Relaxed structures from a DFT study of SiH3CH3 adsorbed on Si-terminated TaSi2(10-12) precovered with 15.7 F per nm²

They can include metastable forms and reference structures, such as a clean host or a free molecule. Learned potentials proposed many of the starting structures, and made any amorphous part.

A slab (CF24H6Si61Ta27), relaxed in rev-vdW-DF2 with the first 45 atoms held:
119
Lattice="14.3049 0 0 -4.6427 10.6756 0 0 0 27.5" pbc="T T F"
Si 10.787 1.638 6
Si 6.519 2.264 6.038
Si -0.298 5.197 6
Si 9.74 5.822 6.038
Si 2.923 8.755 6
Si -1.344 9.381 6.038
Si 13.721 0.529 6.488
Si 2.636 4.087 6.488
Si 5.857 7.646 6.488
Ta 8.317 0.564 6.88
Si 4.068 1.101 6.86
Ta 11.538 4.123 6.88
Si 7.289 4.66 6.86
Ta 0.454 7.681 6.88
Si 10.509 8.218 6.86
Ta 0.257 3.004 7.31
Ta 3.478 6.563 7.31
Ta 6.698 10.121 7.31
Ta 1.67 0.107 7.74
Ta 4.891 3.665 7.74
Ta 8.112 7.224 7.74
Si 9.069 3.049 7.759
Si -2.015 6.607 7.759
Si 1.205 10.166 7.759
Si 12.182 1.921 8.132
Si 1.098 5.48 8.132
Si 4.319 9.038 8.132
Si 6.761 2.045 8.581
Si 2.493 2.671 8.62
Si 9.981 5.604 8.581
Si 5.714 6.229 8.62
Si -1.103 9.162 8.581
Si 8.935 9.788 8.62
Si 9.695 0.936 9.069
Si -1.389 4.494 9.069
Si 1.831 8.053 9.069
Si 0.042 1.508 9.442
Si 3.263 5.067 9.442
Si 6.483 8.625 9.442
Ta 4.291 0.971 9.461
Ta 7.512 4.53 9.461
Ta 10.733 8.088 9.461
Ta 10.536 3.411 9.891
Ta -0.548 6.97 9.891
Ta 2.672 10.528 9.891
Ta 11.934 0.523 10.311
Ta 0.862 4.091 10.3
Si 8.28 7.021 10.343
Ta 4.082 7.632 10.297
Si 5.011 3.451 10.354
Si -2.817 10.581 10.358
Si 8.182 2.346 10.723
Si 11.376 5.878 10.699
Si 0.309 9.46 10.672
Si 2.739 2.48 11.227
Si 5.949 6.043 11.184
Si 1.707 6.638 11.199
Si 9.193 9.599 11.188
Si 12.78 3.067 11.257
Si 4.939 10.236 11.253
Si 8.91 4.935 11.59
Si -2.209 8.494 11.614
Si 5.7 1.367 11.664
Ta 6.789 8.504 11.926
Ta 0.331 1.381 11.982
Ta 3.517 4.952 12.021
Si 10.345 1.869 12.099
Si 2.468 8.972 12.07
Si -0.918 5.527 12.196
Ta 3.422 0.213 12.397
Ta 6.642 3.827 12.362
Ta 9.809 7.336 12.416
Ta 11.069 4.378 12.8
Ta 0.051 8.036 12.784
Ta 7.908 0.992 12.892
Si 1.1 4.477 12.953
Si 4.515 8.043 12.965
Si 12.39 0.895 13.13
Si 7.134 6.362 13.513
F 3.985 6.497 13.548
F 7.326 9.948 13.612
F 0.716 2.934 13.651
Si 1.14 10.232 13.701
Si -2.404 6.714 13.878
F 3.898 1.759 14.028
Si -3.83 10.555 14.014
F 9.993 8.931 14.108
Si 4.932 3.126 14.191
F 3.632 4.167 14.232
F 8.729 6.573 14.228
F -2.18 10.314 14.347
Si 7.974 3.635 14.501
F 9.639 4.049 14.459
F -1.392 7.935 14.515
F 12.124 3.6 14.589
Si 1.08 6.353 14.582
Si 4.144 9.819 14.586
F 8.178 1.997 14.908
F 6.337 6.516 14.919
Si 12.062 2.033 15.208
F 5.575 0.004 15.25
F 11.527 6.135 15.345
F 0.379 0.279 15.501
F 2.364 6.365 15.534
F 5.473 9.974 15.485
F -0.05 5.736 15.571
F 3.134 9.104 15.628
F 5.239 2.928 15.745
F 10.657 1.976 15.94
F 7.707 4.222 15.956
H 1.84 3.067 16.05
F 13.143 2.144 16.354
H 3.772 0.985 17.152
Si 2.205 2.895 17.494
H 2.132 0.408 17.554
C 2.89 1.171 17.781
H 3.212 3.944 17.83
H 0.974 3.13 18.302
H 3.193 1.047 18.831

A slab (CF24H6Si61Ta27), relaxed in rev-vdW-DF2 with the first 45 atoms held:
119
Lattice="14.3049 0 0 -4.6427 10.6756 0 0 0 27.5" pbc="T T F"
Si 10.787 1.638 6
Si 6.519 2.264 6.038
Si -0.298 5.197 6
Si 9.74 5.822 6.038
Si 2.923 8.755 6
Si -1.344 9.381 6.038
Si 13.721 0.529 6.488
Si 2.636 4.087 6.488
Si 5.857 7.646 6.488
Ta 8.317 0.564 6.88
Si 4.068 1.101 6.86
Ta 11.538 4.123 6.88
Si 7.289 4.66 6.86
Ta 0.454 7.681 6.88
Si 10.509 8.218 6.86
Ta 0.257 3.004 7.31
Ta 3.478 6.563 7.31
Ta 6.698 10.121 7.31
Ta 1.67 0.107 7.74
Ta 4.891 3.665 7.74
Ta 8.112 7.224 7.74
Si 9.069 3.049 7.759
Si -2.015 6.607 7.759
Si 1.205 10.166 7.759
Si 12.182 1.921 8.132
Si 1.098 5.48 8.132
Si 4.319 9.038 8.132
Si 6.761 2.045 8.581
Si 2.493 2.671 8.62
Si 9.981 5.604 8.581
Si 5.714 6.229 8.62
Si -1.103 9.162 8.581
Si 8.935 9.788 8.62
Si 9.695 0.936 9.069
Si -1.389 4.494 9.069
Si 1.831 8.053 9.069
Si 0.042 1.508 9.442
Si 3.263 5.067 9.442
Si 6.483 8.625 9.442
Ta 4.291 0.971 9.461
Ta 7.512 4.53 9.461
Ta 10.733 8.088 9.461
Ta 10.536 3.411 9.891
Ta -0.548 6.97 9.891
Ta 2.672 10.528 9.891
Ta 11.934 0.523 10.311
Ta 0.862 4.091 10.3
Si 8.28 7.021 10.343
Ta 4.082 7.632 10.297
Si 5.011 3.451 10.354
Si -2.817 10.581 10.358
Si 8.182 2.345 10.723
Si 11.376 5.878 10.699
Si 0.309 9.46 10.672
Si 2.739 2.48 11.227
Si 5.949 6.043 11.185
Si 1.707 6.638 11.199
Si 9.193 9.599 11.188
Si 12.78 3.067 11.257
Si 4.939 10.236 11.253
Si 8.911 4.935 11.591
Si -2.209 8.494 11.614
Si 5.7 1.367 11.664
Ta 6.79 8.504 11.926
Ta 0.331 1.381 11.982
Ta 3.517 4.952 12.021
Si 10.346 1.869 12.1
Si 2.468 8.972 12.07
Si -0.918 5.527 12.197
Ta 3.422 0.213 12.397
Ta 6.642 3.827 12.362
Ta 9.809 7.336 12.416
Ta 11.069 4.378 12.8
Ta 0.051 8.037 12.784
Ta 7.908 0.992 12.892
Si 1.1 4.478 12.954
Si 4.515 8.043 12.965
Si 12.39 0.896 13.13
Si 7.134 6.362 13.513
F 3.985 6.497 13.548
F 7.325 9.948 13.612
F 0.717 2.934 13.65
Si 1.139 10.233 13.701
Si -2.404 6.714 13.878
F 3.897 1.759 14.028
Si -3.83 10.555 14.014
F 9.993 8.932 14.108
Si 4.932 3.126 14.191
F 3.632 4.168 14.232
F 8.729 6.573 14.228
F -2.18 10.315 14.347
Si 7.974 3.635 14.501
F 9.639 4.049 14.46
F -1.392 7.936 14.515
F 12.125 3.601 14.59
Si 1.079 6.354 14.582
Si 4.144 9.819 14.586
F 8.179 1.997 14.908
F 6.337 6.516 14.919
Si 12.064 2.034 15.208
F 5.574 0.004 15.251
F 11.527 6.135 15.345
F 0.379 0.28 15.5
F 2.364 6.369 15.534
F 5.473 9.974 15.485
F -0.051 5.74 15.573
F 3.135 9.105 15.628
F 5.239 2.928 15.745
F 10.658 1.976 15.939
H 1.808 3.123 16.046
F 7.707 4.222 15.956
F 13.144 2.145 16.355
H 3.717 1.023 17.142
Si 2.188 2.963 17.487
H 2.076 0.479 17.581
C 2.85 1.232 17.785
H 3.214 3.999 17.799
H 0.97 3.226 18.307
H 3.171 1.116 18.83

A slab (CF24H6Si61Ta27), relaxed in rev-vdW-DF2 with the first 45 atoms held:
119
Lattice="14.3049 0 0 -4.6427 10.6756 0 0 0 27.5" pbc="T T F"
Si 10.787 1.638 6
Si 6.519 2.264 6.038
Si -0.298 5.197 6
Si 9.74 5.822 6.038
Si 2.923 8.755 6
Si -1.344 9.381 6.038
Si 13.721 0.529 6.488
Si 2.636 4.087 6.488
Si 5.857 7.646 6.488
Ta 8.317 0.564 6.88
Si 4.068 1.101 6.86
Ta 11.538 4.123 6.88
Si 7.289 4.66 6.86
Ta 0.454 7.681 6.88
Si 10.509 8.218 6.86
Ta 0.257 3.004 7.31
Ta 3.478 6.563 7.31
Ta 6.698 10.121 7.31
Ta 1.67 0.107 7.74
Ta 4.891 3.665 7.74
Ta 8.112 7.224 7.74
Si 9.069 3.049 7.759
Si -2.015 6.607 7.759
Si 1.205 10.166 7.759
Si 12.182 1.921 8.132
Si 1.098 5.48 8.132
Si 4.319 9.038 8.132
Si 6.761 2.045 8.581
Si 2.493 2.671 8.62
Si 9.981 5.604 8.581
Si 5.714 6.229 8.62
Si -1.103 9.162 8.581
Si 8.935 9.788 8.62
Si 9.695 0.936 9.069
Si -1.389 4.494 9.069
Si 1.831 8.053 9.069
Si 0.042 1.508 9.442
Si 3.263 5.067 9.442
Si 6.483 8.625 9.442
Ta 4.291 0.971 9.461
Ta 7.512 4.53 9.461
Ta 10.733 8.088 9.461
Ta 10.536 3.411 9.891
Ta -0.548 6.97 9.891
Ta 2.672 10.528 9.891
Ta 11.934 0.523 10.311
Ta 0.863 4.091 10.301
Si 8.28 7.021 10.343
Ta 4.083 7.632 10.298
Si 5.011 3.451 10.354
Si -2.817 10.581 10.358
Si 8.182 2.345 10.723
Si 11.376 5.878 10.699
Si 0.309 9.46 10.672
Si 2.739 2.479 11.227
Si 5.949 6.043 11.185
Si 1.706 6.638 11.2
Si 9.193 9.599 11.188
Si 12.78 3.067 11.257
Si 4.939 10.236 11.253
Si 8.911 4.935 11.59
Si -2.208 8.493 11.613
Si 5.7 1.367 11.664
Ta 6.789 8.504 11.926
Ta 0.33 1.381 11.982
Ta 3.516 4.952 12.021
Si 10.346 1.869 12.1
Si 2.469 8.972 12.07
Si -0.918 5.527 12.197
Ta 3.422 0.213 12.396
Ta 6.643 3.827 12.361
Ta 9.81 7.336 12.415
Ta 11.069 4.379 12.801
Ta 0.051 8.037 12.785
Ta 7.908 0.993 12.892
Si 1.1 4.478 12.956
Si 4.515 8.043 12.966
Si 12.39 0.895 13.13
Si 7.135 6.362 13.513
F 3.985 6.497 13.548
F 7.326 9.948 13.612
F 0.718 2.933 13.651
Si 1.141 10.233 13.702
Si -2.401 6.716 13.876
F 3.899 1.759 14.028
Si -3.829 10.555 14.015
F 9.995 8.931 14.107
Si 4.932 3.126 14.19
F 3.631 4.167 14.232
F 8.73 6.573 14.228
F -2.179 10.316 14.347
Si 7.974 3.634 14.501
F 9.639 4.049 14.46
F -1.392 7.939 14.516
F 12.125 3.6 14.589
Si 1.079 6.355 14.583
Si 4.145 9.82 14.586
F 8.178 1.997 14.908
F 6.337 6.516 14.919
Si 12.064 2.033 15.208
F 5.574 0.002 15.252
F 11.53 6.133 15.341
F 0.379 0.277 15.502
F 2.364 6.371 15.534
F 5.474 9.976 15.484
F -0.05 5.741 15.575
F 3.137 9.106 15.628
F 5.24 2.928 15.745
F 10.659 1.977 15.94
F 7.707 4.222 15.957
H 1.822 3.095 16.051
F 13.145 2.145 16.354
H 3.748 1.009 17.145
Si 2.203 2.934 17.492
H 2.11 0.45 17.577
C 2.878 1.208 17.787
H 3.221 3.979 17.807
H 0.983 3.187 18.313
H 3.196 1.09 18.832

A slab (CF24H6Si61Ta27), relaxed in rev-vdW-DF2 with the first 45 atoms held:
119
Lattice="14.3049 0 0 -4.6427 10.6756 0 0 0 27.5" pbc="T T F"
Si 10.787 1.638 6
Si 6.519 2.264 6.038
Si -0.298 5.197 6
Si 9.74 5.822 6.038
Si 2.923 8.755 6
Si -1.344 9.381 6.038
Si 13.721 0.529 6.488
Si 2.636 4.087 6.488
Si 5.857 7.646 6.488
Ta 8.317 0.564 6.88
Si 4.068 1.101 6.86
Ta 11.538 4.123 6.88
Si 7.289 4.66 6.86
Ta 0.454 7.681 6.88
Si 10.509 8.218 6.86
Ta 0.257 3.004 7.31
Ta 3.478 6.563 7.31
Ta 6.698 10.121 7.31
Ta 1.67 0.107 7.74
Ta 4.891 3.665 7.74
Ta 8.112 7.224 7.74
Si 9.069 3.049 7.759
Si -2.015 6.607 7.759
Si 1.205 10.166 7.759
Si 12.182 1.921 8.132
Si 1.098 5.48 8.132
Si 4.319 9.038 8.132
Si 6.761 2.045 8.581
Si 2.493 2.671 8.62
Si 9.981 5.604 8.581
Si 5.714 6.229 8.62
Si -1.103 9.162 8.581
Si 8.935 9.788 8.62
Si 9.695 0.936 9.069
Si -1.389 4.494 9.069
Si 1.831 8.053 9.069
Si 0.042 1.508 9.442
Si 3.263 5.067 9.442
Si 6.483 8.625 9.442
Ta 4.291 0.971 9.461
Ta 7.512 4.53 9.461
Ta 10.733 8.088 9.461
Ta 10.536 3.411 9.891
Ta -0.548 6.97 9.891
Ta 2.672 10.528 9.891
Ta 11.924 0.525 10.302
Si 5.018 3.442 10.339
Ta 0.842 4.083 10.289
Ta 4.089 7.643 10.316
Si 8.282 7.005 10.367
Si -2.81 10.562 10.368
Si 8.178 2.33 10.735
Si 11.367 5.904 10.724
Si 0.291 9.448 10.695
Si 5.987 6.049 11.143
Si 2.75 2.497 11.24
Si 1.723 6.648 11.189
Si 9.187 9.593 11.161
Si 12.768 3.097 11.282
Si 4.925 10.263 11.282
Si 8.917 4.896 11.613
Si 5.654 1.367 11.658
Si -2.211 8.483 11.651
Ta 6.765 8.506 11.913
Ta 0.335 1.392 11.983
Ta 3.571 4.971 12.019
Si -0.844 5.452 12.093
Si 2.458 8.983 12.057
Si 10.319 1.949 12.153
Ta 3.394 0.22 12.416
Ta 6.606 3.82 12.377
Ta 9.822 7.347 12.45
Ta 0.072 7.968 12.816
Ta 7.836 0.959 12.904
Si 1.204 4.494 12.884
Ta 11.118 4.507 12.901
Si 12.388 0.806 13.001
Si 4.516 8.117 13.034
Si 6.972 6.305 13.544
F 4.067 6.472 13.502
F 0.806 2.997 13.63
F 7.308 9.92 13.598
Si 1.113 10.237 13.63
F 9.914 8.972 13.999
Si -3.837 10.582 14.016
F 3.824 1.738 14.066
F 8.589 6.68 14.141
Si 4.9 3.09 14.219
F -2.214 10.192 14.366
Si 7.926 3.622 14.528
F 3.662 4.154 14.464
F 9.518 4.217 14.486
Si 1.354 6.504 14.611
F -1.365 7.466 14.564
Si 4.114 9.88 14.649
F 12.067 1.382 14.685
F 8.335 2.033 14.929
Si -2.574 6.287 14.859
F 6.266 6.508 14.99
Si 12.076 3.179 15.052
F 0.361 0.315 15.494
F 2.675 6.716 15.483
F 5.445 10.13 15.518
F 0.506 5.597 15.631
F 10.671 7.237 15.602
H 0.673 10.529 15.563
F 5.316 2.712 15.729
F -0.77 3.137 15.687
F 3.097 9.342 15.796
F 7.59 4.176 15.989
F -1.975 5.548 16.162
F 11.065 3.002 16.277
Si 0.246 10.295 17.029
H 3.523 0.206 17.126
H 0.18 8.807 17.142
H 6.22 1.489 17.947
H 2.485 10.627 18.032
C 6.14 0.414 18.157
H 5.829 0.289 19.205

A slab (CF24H6Si61Ta27), relaxed in rev-vdW-DF2 with the first 45 atoms held:
119
Lattice="14.3049 0 0 -4.6427 10.6756 0 0 0 27.5" pbc="T T F"
Si 10.787 1.638 6
Si 6.519 2.264 6.038
Si -0.298 5.197 6
Si 9.74 5.822 6.038
Si 2.923 8.755 6
Si -1.344 9.381 6.038
Si 13.721 0.529 6.488
Si 2.636 4.087 6.488
Si 5.857 7.646 6.488
Ta 8.317 0.564 6.88
Si 4.068 1.101 6.86
Ta 11.538 4.123 6.88
Si 7.289 4.66 6.86
Ta 0.454 7.681 6.88
Si 10.509 8.218 6.86
Ta 0.257 3.004 7.31
Ta 3.478 6.563 7.31
Ta 6.698 10.121 7.31
Ta 1.67 0.107 7.74
Ta 4.891 3.665 7.74
Ta 8.112 7.224 7.74
Si 9.069 3.049 7.759
Si -2.015 6.607 7.759
Si 1.205 10.166 7.759
Si 12.182 1.921 8.132
Si 1.098 5.48 8.132
Si 4.319 9.038 8.132
Si 6.761 2.045 8.581
Si 2.493 2.671 8.62
Si 9.982 5.604 8.581
Si 5.714 6.229 8.62
Si -1.103 9.162 8.581
Si 8.935 9.788 8.62
Si 9.695 0.936 9.069
Si -1.389 4.494 9.069
Si 1.831 8.053 9.069
Si 0.042 1.508 9.442
Si 3.263 5.067 9.442
Si 6.483 8.625 9.442
Ta 4.291 0.971 9.461
Ta 7.512 4.53 9.461
Ta 10.733 8.088 9.461
Ta 10.536 3.411 9.891
Ta -0.548 6.97 9.891
Ta 2.672 10.528 9.891
Ta 11.924 0.515 10.284
Si 5.029 3.451 10.345
Ta 0.845 4.077 10.279
Ta 4.097 7.656 10.308
Si 8.278 7.019 10.353
Si -2.831 10.553 10.35
Si 8.175 2.339 10.748
Si 11.349 5.889 10.722
Si 0.296 9.455 10.701
Si 2.751 2.486 11.188
Si 12.802 3.077 11.243
Si 5.952 6.035 11.177
Si 1.739 6.663 11.186
Si 9.183 9.611 11.19
Si 4.922 10.246 11.257
Si 8.918 4.93 11.62
Si 5.683 1.384 11.666
Si -2.224 8.491 11.672
Ta 6.772 8.519 11.921
Ta 0.336 1.388 11.979
Ta 3.545 4.934 11.978
Si 10.324 1.9 12.1
Si -0.852 5.441 12.104
Si 2.482 9.023 12.119
Ta 3.314 0.244 12.399
Ta 6.636 3.85 12.413
Ta 9.769 7.37 12.421
Ta 11.139 4.379 12.843
Ta 0.084 7.948 12.793
Ta 7.894 0.944 12.92
Si 1.212 4.514 12.889
Si 12.377 0.882 13.011
Si 4.511 7.998 13.005
Si 7.12 6.383 13.515
Si 0.946 10.271 13.477
F 0.798 2.991 13.607
F 4.006 6.429 13.565
F 7.27 10.002 13.592
Si -3.869 10.575 14.045
F 3.462 1.799 14.105
Si 3.876 3.439 14.063
F 9.859 8.995 14.145
Si -2.704 6.517 14.182
F 8.673 6.646 14.257
F -1.378 7.567 14.434
F -2.249 10.159 14.356
F 5.473 3.231 14.485
Si 8.082 3.599 14.515
F 9.633 4.237 14.522
Si 4.211 9.784 14.58
F 6.194 0.564 14.71
F 12.149 1.463 14.751
F 8.562 2.008 14.843
Si 1.21 6.675 14.809
F 6.296 6.447 14.917
Si 12.155 3.26 15.034
F 0.393 0.431 15.501
F 3.25 3.871 15.469
F 5.501 9.976 15.52
F 2.57 6.619 15.624
F 3.104 9.256 15.643
F -0.686 3.361 15.655
F 11.111 6.596 15.715
F 0.197 5.929 15.804
F 7.619 4.022 15.978
H 0.503 9.032 16.212
F 11.205 3.186 16.316
H 3.762 1.008 16.732
H -0.989 8.655 17.12
C 0.012 9.103 17.198
Si 4.568 0.233 17.723
H 5.937 0.824 17.785
H 0.605 8.51 17.909
H 3.919 0.354 19.06

A slab (CF24H6Si61Ta27), relaxed in rev-vdW-DF2 with the first 45 atoms held:
119
Lattice="14.3049 0 0 -4.6427 10.6756 0 0 0 27.5" pbc="T T F"
Si 10.787 1.638 6
Si 6.519 2.264 6.038
Si -0.298 5.197 6
Si 9.74 5.822 6.038
Si 2.923 8.755 6
Si -1.344 9.381 6.038
Si 13.721 0.529 6.488
Si 2.636 4.087 6.488
Si 5.857 7.646 6.488
Ta 8.317 0.564 6.88
Si 4.068 1.101 6.86
Ta 11.538 4.123 6.88
Si 7.289 4.66 6.86
Ta 0.454 7.681 6.88
Si 10.509 8.218 6.86
Ta 0.257 3.004 7.31
Ta 3.478 6.563 7.31
Ta 6.698 10.121 7.31
Ta 1.67 0.107 7.74
Ta 4.891 3.665 7.74
Ta 8.112 7.224 7.74
Si 9.069 3.049 7.759
Si -2.015 6.607 7.759
Si 1.205 10.166 7.759
Si 12.182 1.921 8.132
Si 1.098 5.48 8.132
Si 4.319 9.038 8.132
Si 6.761 2.045 8.581
Si 2.493 2.671 8.62
Si 9.981 5.604 8.581
Si 5.714 6.229 8.62
Si -1.103 9.162 8.581
Si 8.935 9.788 8.62
Si 9.695 0.936 9.069
Si -1.389 4.494 9.069
Si 1.831 8.053 9.069
Si 0.042 1.508 9.442
Si 3.263 5.067 9.442
Si 6.483 8.625 9.442
Ta 4.291 0.971 9.461
Ta 7.512 4.53 9.461
Ta 10.733 8.088 9.461
Ta 10.536 3.411 9.891
Ta -0.548 6.97 9.891
Ta 2.672 10.528 9.891
Ta 11.923 0.515 10.282
Si 5.036 3.462 10.345
Ta 0.862 4.103 10.318
Si 8.267 7.025 10.341
Ta 4.072 7.625 10.265
Si -2.839 10.571 10.332
Si 11.384 5.898 10.698
Si 0.301 9.442 10.7
Si 8.185 2.333 10.753
Si 2.745 2.485 11.158
Si 5.934 6.046 11.184
Si 9.177 9.599 11.187
Si 12.791 3.079 11.254
Si 1.702 6.692 11.271
Si 4.915 10.242 11.275
Si 5.741 1.413 11.643
Si 8.906 4.929 11.592
Si -2.226 8.512 11.682
Ta 6.752 8.521 11.925
Ta 0.328 1.374 11.969
Ta 3.543 4.944 11.954
Si 10.334 1.918 12.102
Si -0.807 5.419 12.101
Si 2.569 9.057 12.18
Ta 3.329 0.252 12.369
Ta 6.659 3.862 12.413
Ta 9.778 7.345 12.401
Ta 11.127 4.443 12.819
Ta 0.018 8.045 12.907
Ta 7.964 0.937 12.96
Si 12.374 0.872 12.993
Si 1.242 4.464 13.016
Si 4.559 8.022 13.04
Si 0.988 10.345 13.392
Si 7.122 6.428 13.513
F 0.864 2.871 13.599
F 3.998 6.482 13.562
F 7.258 10.007 13.607
Si -2.195 6.737 13.703
Si 3.907 3.455 14.037
Si -3.901 10.541 13.998
F 3.499 1.804 14.062
F 9.894 8.934 14.101
F 8.719 6.666 14.228
F -2.269 10.189 14.326
F 5.507 3.224 14.462
Si 8.117 3.733 14.516
F 9.681 4.353 14.524
Si 1.02 6.302 14.575
F 6.183 0.544 14.711
F 12.153 1.502 14.71
H -0.523 8.572 14.805
F 8.569 2.148 14.891
F 6.346 6.456 14.943
F 4.401 8.502 14.861
Si 12.205 3.286 15.015
Si 4.289 10.24 15.1
F -2.565 7.01 15.269
F 0.346 0.348 15.474
F 3.307 3.829 15.472
F 2.338 6.465 15.486
F -0.633 3.274 15.639
F -0.052 5.823 15.698
F 5.724 10.486 15.758
F 7.659 4.182 15.976
H 4.335 0.715 16.269
F 11.253 3.239 16.302
Si -0.228 8.877 16.361
F 3.318 10.183 16.375
H 1.235 8.675 16.483
H 2.78 0.023 16.823
C -0.772 10.588 16.851
H -1 7.822 17.051
H 4.202 0.029 17.898

A slab (F24Si60Ta27), relaxed in rev-vdW-DF2 with the first 45 atoms held:
111
Lattice="14.3049 0 0 -4.6427 10.6756 0 0 0 27.5" pbc="T T F"
Si 10.787 1.638 6
Si 6.519 2.264 6.038
Si -0.298 5.197 6
Si 9.74 5.822 6.038
Si 2.923 8.755 6
Si -1.344 9.381 6.038
Si 13.721 0.529 6.488
Si 2.636 4.087 6.488
Si 5.857 7.646 6.488
Ta 8.317 0.564 6.88
Si 4.068 1.101 6.86
Ta 11.538 4.123 6.88
Si 7.289 4.66 6.86
Ta 0.454 7.681 6.88
Si 10.509 8.218 6.86
Ta 0.257 3.004 7.31
Ta 3.478 6.563 7.31
Ta 6.698 10.121 7.31
Ta 1.67 0.107 7.74
Ta 4.891 3.665 7.74
Ta 8.112 7.224 7.74
Si 9.069 3.049 7.759
Si -2.015 6.607 7.759
Si 1.205 10.166 7.759
Si 12.182 1.921 8.132
Si 1.098 5.48 8.132
Si 4.319 9.038 8.132
Si 6.761 2.045 8.581
Si 2.493 2.671 8.62
Si 9.981 5.604 8.581
Si 5.714 6.229 8.62
Si -1.103 9.162 8.581
Si 8.935 9.788 8.62
Si 9.695 0.936 9.069
Si -1.389 4.494 9.069
Si 1.831 8.053 9.069
Si 0.042 1.508 9.442
Si 3.263 5.067 9.442
Si 6.483 8.625 9.442
Ta 4.291 0.971 9.461
Ta 7.512 4.53 9.461
Ta 10.733 8.088 9.461
Ta 10.536 3.411 9.891
Ta -0.548 6.97 9.891
Ta 2.672 10.528 9.891
Ta 11.924 0.519 10.286
Ta 0.849 4.069 10.269
Si 8.269 7.028 10.345
Ta 4.082 7.623 10.256
Si -2.836 10.564 10.341
Si 5.034 3.443 10.35
Si 11.36 5.899 10.694
Si 0.3 9.46 10.683
Si 8.172 2.33 10.769
Si 2.751 2.497 11.182
Si 5.938 6.054 11.191
Si 1.752 6.664 11.165
Si 9.181 9.608 11.195
Si 12.778 3.074 11.258
Si 4.916 10.248 11.277
Si 8.896 4.926 11.596
Si 5.7 1.366 11.691
Si -2.239 8.518 11.726
Ta 6.751 8.528 11.927
Ta 0.341 1.403 11.977
Ta 3.553 4.956 11.969
Si 10.324 1.926 12.126
Si -0.828 5.423 12.071
Si 2.548 9.06 12.165
Ta 3.299 0.247 12.406
Ta 6.635 3.862 12.418
Ta 9.768 7.354 12.423
Ta 0.068 7.898 12.737
Ta 11.122 4.472 12.834
Si 1.234 4.603 12.915
Ta 7.929 0.906 12.961
Si 12.384 0.905 13.01
Si 4.543 8.032 13.035
Si 7.114 6.44 13.512
Si 0.886 10.192 13.485
F 0.803 3.044 13.586
F 3.937 6.519 13.598
F 7.251 10.048 13.621
Si -2.172 6.807 13.722
Si -3.87 10.572 14.037
F 3.451 1.846 14.116
Si 3.891 3.478 14.058
F 9.876 8.977 14.107
F 8.716 6.666 14.235
F -2.252 10.185 14.385
F 5.486 3.218 14.483
Si 8.088 3.729 14.525
F 9.659 4.337 14.519
F 6.161 0.446 14.724
F 12.233 1.571 14.731
F 4.509 8.537 14.846
F 8.513 2.139 14.896
F 6.335 6.446 14.938
Si 12.2 3.352 15.026
Si 0.821 6.966 14.964
Si 4.282 10.258 15.108
F -2.485 7.216 15.269
F 0.343 0.399 15.491
F 3.29 3.964 15.459
F -0.643 3.484 15.649
F 2.185 7.308 15.721
F 5.701 10.604 15.751
F 7.646 4.194 15.982
F 0.048 6.079 16.038
F 11.248 3.263 16.307
F 3.317 10.129 16.375
